Mg2BeHgZn2Te6 [C2], +6.75% shear strain between [100] and [010] | HLE16 | calculated band gap: 1.67 eV
MgZnSeS [P1] | r²SCAN+rVV10 | formation energy: -1.17 eV per atom
BaAu2Zn2 [I4/mmm] | r²SCAN | density of states within about 0.2 eV of the Fermi level: 0.445 states/eV per atom
ordered BaSn0.5Ge0.5 [C2] | HISS | density of states within about 0.4 eV of the Fermi level: 0.285 states/eV per atom
Al3BP3Sb [P3m1] | HSE | volume: 20.2 Å³ per atom
Sc3AuGa2AlGe2 [Amm2] | GGA-PBEsol | lowest optical phonon at the zone centre (negative if imaginary): 64.25 cm⁻¹ | electron-phonon coupling constant λ: 0.641 | electrons' mean free path at 300 K: 2.880 nm
HfPd2Ag [I4/mmm] | HISS | calculated band gap: 0.00 eV
InAl4SbP4 [Cm] | r²SCAN+SOC | calculated band gap: 1.18 eV
WPtHg [P4/nmm] | WC | density of states within about 0.2 eV of the Fermi level: 0.470 states/eV per atom
RhPt3Zn4 [P4/mmm] | GGA-PBEsol | volume: 13.7 Å³ per atom
Ga3AlP2As2 [P3m1], +1.6% uniaxial strain along [1-100] | r²SCAN | volume: 21.7 Å³ per atom
ordered Ta0.5Nb0.5B2 [Pmmm], 1 + 1 superlattice | PET-MAD-S 1.6 (machine-learned potential) | volume: 9.2 Å³ per atom
BeCdSeTe [Pmm2] | LDA (remark: doubtful: it includes the strain energy of another functional's geometry) | energy of mixing from Be2SeTe and Cd2SeTe in the P-4m2 structure: 49.78 meV/atom
In4AlSb5 [Imm2] | BEEF-vdW | volume: 35.9 Å³ per atom
Mg8Te7O [P3m1] | PBEsol+D3(BJ) (remark: doubtful: it includes the strain energy of another functional's geometry) | formation energy: -0.91 eV per atom
Pt8Cu2ZnHg [I4/mmm] | HSE | volume: 14.9 Å³ per atom
Mn2FeCoAl8 [I4/mmm] | r²SCAN (remark: doubtful) | formation energy: -0.27 eV per atom
In3Al4P4As3 [R3m], at 3 GPa | r²SCAN (remark: without LO-TO splitting) | highest zone-center phonon: 472 cm⁻¹
PbB2SO2F2 [Cm] | BEEF-vdW | volume: 13.8 Å³ per atom
KMg2InSe2S2 [Fmm2] | GGA-PBEsol | mean electronic relative permittivity: 4.928 | long-wavelength refractive index (mean over directions): 2.220
LiZrIrSn [F-43m] | HSE (remark: doubtful) | electron effective mass: 5.23 electron masses
RuAl2 [Fddd], -2% biaxial strain in the (001) plane | rSCAN | energy relative to the unstrained cell: 14.15 meV/atom | mean in-plane stress, positive in tension: -8.606 GPa
infinite-layer CaCuO2 | GGA-PBEsol | volume: 11.5 Å³ per atom
Zn4SSe2Te [Pmm2], +3.6% shear strain between [100] and [010] | GGA-PBEsol | calculated band gap: 0.97 eV